DFT results

Th$_{2}$AgSb$_{3}$ (P$\bar{4}$m2) by PBEsol => phonon-limited resistivity at 300 K along the best direction 52.62 μΩ cm, ratio of the highest to the lowest resistivity by direction 2.35, phonon-limited resistivity at 77 K by Ziman's formula 14.52 μΩ cm, rise of the phonon-limited resistivity with temperature at 300 K 0.341 % per K, Drude lifetime of the electrons at 300 K 6.9 fs, plasma energy in PBEsol 3.31 eV
GeSiCl (P$\bar{3}$m1) by r2SCAN+rVV10 => net magnetic moment 0.0 μB/atom